Gd2ReB6 in Pbam, orthorhombic
functional: r²SCAN
volume per atom: 11 A^3/atom

NiPd2Ga8 in C2/m, monoclinic
functional: r²SCAN
calculated E_gap: 0.0 eV